Nb3W2 (Fmmm) / DFT (LDA) / calculated electronic band gap 0.00 eV
BaPbI (R-3m), +3% uniaxial strain along [11-20], other dimensions held / HSEsol / calculated electronic band gap 0.00 eV